Calculated properties

ordered Sr<sub>0.5</sub>Ca<sub>0.5</sub>AuP (space group Imm2)
functional: DFT (PBEsol)
Hill shear modulus: 37.83 GPa
VRH-averaged elastic modulus E: 96.97 GPa
maximum zone-centre phonon frequency ω<sub>max</sub> of the modelled cell: 324.0 cm-1
SrAuP–CaAuP mixing energy (P63/mmc endmembers as reference): 9.155 meV per atom
Poisson's ratio ν<sub>H</sub> in the Hill approximation: 0.281
polycrystalline longitudinal sound velocity: 4.059 km/s

MgMn<sub>2</sub>O<sub>8</sub> (space group P-3m1)
functional: optB86b-vdW+U
electron effective mass m*: 3.13 m_e

ordered In<sub>0.25</sub>Ga<sub>0.75</sub>P<sub>0.25</sub>Sb<sub>0.75</sub> (space group P3m1), +1% uniaxial strain along [0001]
functional: GAM
remark: without LO-TO splitting
top zone-centre optical mode: 310 cm-1

Mn<sub>3</sub>Ga (space group Fm-3m)
functional: hybrid DFT (HSE06)
lowest zone-centre optic mode frequency (negative when imaginary): 142.4 cm-1

Sn3Si6C (space group Imm2), +1% biaxial strain in the (001) plane
functional: DFT (r2SCAN)
electronic DOS in a window of about ±0.2 eV centered on the Fermi energy: 0.133 states/eV per atom
strain energy: 1.943 meV per atom
avg. in-plane stress (+ = tension): 1.367 GPa

RbKPdBr<sub>4</sub> (space group Pmmm)
functional: vdW-DF2
E<sub>form</sub>: -1.46 eV/atom

Mg<sub>4</sub>CdZnO<sub>6</sub> (space group Pm)
functional: SevenNet-l3i5 (machine-learned potential)
atomic volume: 15.9 Å^3/atom

Sc<sub>4</sub>SbGaN<sub>2</sub> (space group P-6m2)
functional: hybrid DFT (HSE06)
E<sub>form</sub>: -1.34 eV/atom

cubic InP (space group F-43m)
functional: hybrid DFT (HSE06)
computed electronic band gap: 1.41 eV
experimental value: band gap = 1.35 eV (300 K)

AgAuSn<sub>8</sub> (space group C222), -1% biaxial strain in the (100) plane
functional: DFT (r2SCAN)
lattice parameter along the a axis: 6.546 Å
b: 12.03 Å
c-axis length: 6.447 Å
mass density: 8.206 g/cm^3
mean distance to the closest neighbouring atom: 2.891 Å
shortest Au nearest-neighbour distance: 2.886 Å

ordered TaAs<sub>0.5</sub>P<sub>0.5</sub> (space group Imm2)
functional: hybrid DFT (HSE06)
E<sub>form</sub>: -0.91 eV/atom

GaN (space group P42/mnm), at 4 GPa
functional: hybrid DFT (HSE06)
computed electronic band gap: 3.33 eV
experimental value: GaN (hexagonal, P63mc) at ambient pressure: band gap = 3.4 eV